Calculated properties

| Crystal | Space group | Functional | Remark | Result |
|---|---|---|---|---|
| BP:Ge ([Ge] = 10^17.9 cm⁻³, growth temperature 700 °C, anion share 0.9) | - | VASP (PBEsol) | in holes, at the solubility limit | doping limit in cm⁻³ (log10) 13.21 |
| Ca2AsI | R-3m, #166 | r2SCAN+rVV10 | - | formation enthalpy -1.65 eV per atom |
| 10% CdTe-alloyed ZnTe:As (N_As = 10^20.1 cm⁻³, T_growth = 1000 °C, anion share = 0.1) | - | VASP (PBEsol with hybrid band edges) | - | log10 p (cm^-3) 19.79; acceptor level EA 0.0519 eV; log₁₀(compensating charge density/cm⁻³) 19.78; dopant supersaturation 0.181 eV |
| Nd2Rh2CuGe3 | Amm2 | r²SCAN | - | ρ_calc 8.47 g/cm3; energy above the lowest-energy combination of other phases -3 meV/atom; density of states at the Fermi energy 0.44 per eV per atom |
| hexagonal lithium potassium sulphate | - | r²SCAN | - | formation enthalpy -2.05 eV per atom |
| ZnTe:P ([P] = 10^17.4 cm⁻³, growth temperature 420 °C, anion share 0.2) | - | VASP (PBEsol with hybrid band edges) | - | log10 p (cm^-3) 17.33; log₁₀(compensating charge density/cm⁻³) 13.8; dopant supersaturation -0.00978 eV |
| (110) Heusler InPd2Mg surface | - | r²SCAN | - | vacuum work function 4.35 eV |
| (100) Ru4SiP surface | Pmc2_1, #26 | RPBE | - | E_ads(N) from RPBE -0.51 eV; E_ads(O) from RPBE -0.03 eV; ΔE_N* − ΔE_O* (RPBE) -0.48 eV |